Cs3Ag3P2 (R-3m)
functional: HSE
shear modulus (Hill average): 7.24 GPa
Young's modulus (Hill average): 19.41 GPa
elastic constant C11: 30.47 GPa
elastic constant C12: 10.31 GPa
elastic constant C13: 16.62 GPa
elastic constant C33: 39.33 GPa

FrLi2As (Pmmn)
functional: GGA-PBEsol
shear modulus (Hill average): 11.42 GPa
Young's modulus (Hill average): 28.70 GPa
Poisson's ratio (Hill average): 0.256
longitudinal speed of sound in a polycrystal: 2.681 km/s
transverse speed of sound in a polycrystal: 1.534 km/s